Crystal	Theory	Shortest adsorbate-surface Mo-Mo bond length [Å]	Shortest interfacial F–Mo bond, adsorbate F to surface Mo [Å]	Shortest interfacial O–Mo bond, adsorbate O to surface Mo [Å]	r_max(Mo–F), adsorbate-internal bonds [Å]	Adsorbate Mo–O bond length [Å]
MoOF3 adsorbed on Mo(321)	rev-vdW-DF2	2.54	2.09	2.05	2.15	2.08